According to r²SCAN, PtSi on Si(111), with segregated N has an interface energy E_int of 0.45 J/m².
At the HSE06 level, interstitial H at the AlAs/GaAs(001) interface (1.56×10¹⁴/cm²) (remark: a nearly equal site gives another shift) shows an energy difference, bulk interstitial in GaAs minus principal interface site of 0.10 eV, a ΔE (interface interstitial minus main interface site) of 0.00 eV and an energy difference, bulk interstitial in AlAs minus principal interface site of -0.03 eV.
At the HSE06 level, I-42d CuInS2(110) on F-43m BeTe(110) shows a valence-band offset (CuInS2 minus BeTe) of -0.52 eV.
At the HSE06 level, interfacial Se occupying an Ge-or-Si site in the Ti5Si3(0001)/Si0.5Ge0.5(111) contact (1.88×10¹⁴/cm²) (remark: another sort of site lies lower; a lone dopant may differ; an idealized interface; the same calculation in r2SCAN failed its lab check) shows an n-type Schottky barrier Φ_Bn of 0.58 eV and a φ_B,p of 0.34 eV.